Computed values

Compound & Space group & Functional & Result \\
\hline
Mn$_2$FeCuN & P4/mmm & r2SCAN meta-GGA & cell volume per atom 12 Å^3/atom \\
AgSiP & R3m & r2SCAN meta-GGA & G 32.6 GPa; elastic modulus 85.3 GPa; Poisson ratio 0.31; density ρ 4.47 g/cc; bulk modulus of elasticity 70.3 GPa; universal elastic anisotropy index 6.0 \\
Y$_3$NiAl$_3$ & C2/m & r2SCAN meta-GGA & average volume of yttrium atoms by Bader partitioning 18.1 Å³; average volume of nickel atoms by Bader partitioning 26.7 Å³; average volume of aluminum atoms by Bader partitioning 24.9 Å³ \\
BaNiCuGa & R3m & r2SCAN meta-GGA & average volume of barium atoms by Bader partitioning 29.7 Å³; average volume of nickel atoms by Bader partitioning 18.2 Å³; average volume of copper atoms by Bader partitioning 18.0 Å³; average volume of gallium atoms by Bader partitioning 20.5 Å³ \\